Calculated properties

RbTlSb2Te4 (C2) by derived from perturbation theory for the dielectric response (r²SCAN) → largest principal refractive index 3.90, average transverse effective charge of antimony 3.31 e